Simulation summary

Formula, Space group, Case, Method, Remark, Result, experiment
Mg4RhAu2Ag, "R-3m, rhombohedral", "neutral Rh on the Mg site (next to 3 Ag, 4 Au, 6 Mg and 1 Rh), 32-atom cell, from the pure elements", TPSS, doubtful: it includes the strain energy of another functional's geometry, formation energy 1.24 eV, -
Zr3Zn4Se, "I4/mcm, tetragonal", "substitutional Fe impurity at the Zn site, 1 in 16", HSE06, doubtful, substitution energy E_sub 0.58 eV, -
YSc3Al2N6, "Cm, monoclinic", -, MACE-MPA-0 (machine-learned potential), -, ΔEf -1.55 eV atom⁻¹, -
B1 SrO, -, -, evGW0@r2SCAN, -, computed max. energy gap near EF 4.997 eV; computed HOMO-LUMO energy gap ΔEHL 4.997 eV, band gap 5.8 eV